Computed values

r2SCAN on r2SCAN+rVV10 geometries run on bare cubic TaN(100), distorted, surface N atom (bonded to 4 Ta, and to Si of the adsorbate; 0.4 Å above the adsorbate-free surface's top heavy atom) beside intact adsorbed SiH2I2, coverage 0.65 per nm² (remark: the thin slab distorts; the surface is metastable, as it has a lower form; at best metastable, as a reacted form is lower) finished: Bader charge of N (ground state) = -1.93 e, Bader charge of N (with the core hole, counting its charge) = -1.58 e